Simulation summary

Q: What does rev-vdW-DF2 give for CO₂-III in #64 (under 4 GPa)?
A: The conduction-band effective mass is 1.31 m_e.

Q: What does rVV10 give for triclinic C₆H₄F₈N₂O₆ in #2 (remark: doubtful)?
A: The conduction-band effective mass is 7.63 m_e.

Q: What does GGA-PBEsol give for hemusite (Cu₆SnMoS₈) (+5.4% [110]/[001] shear strain)?
A: The conduction-band effective mass is 0.14 m_e.

Task: estimate the r2SCAN+D3(BJ) result for triclinic GeH₃F₂NOS in #2 (under 0.5 GPa) (remark: doubtful).
Answer: conduction-band effective mass 0.80 m_e

Task: estimate the MS-B86bl result for HfZrSiO6 in I4mm.
Answer: conduction-band effective mass 0.28 m_e

Q: What does SCAN give for Bi2Si3O9 in P63/m?
A: The conduction-band effective mass is 0.85 m_e.

Q: What does TASK give for orthorhombic Mg₂Hg₃SeSTe₃ in #20 (at the lattice parameters of Mg₂Cd₃SeSTe₃)?
A: The conduction-band effective mass is 0.16 m_e.

Q: What does GGA-PBEsol give for SrLa2SnO6 in R3 (+2% biaxial strain in the (0001) plane, other dimensions held)?
A: The conduction-band effective mass is 0.53 m_e.